First-principles data

trigonal AlIn2P2Sb (No. 156) by PET-MAD-S 1.6 (machine-learned potential) => heat of formation -0.35 eV atom⁻¹
trigonal Ge2Si3Sn (No. 156) by rSCAN (remark: doubtful: it includes the strain energy of another functional's geometry) => heat of formation 0.10 eV atom⁻¹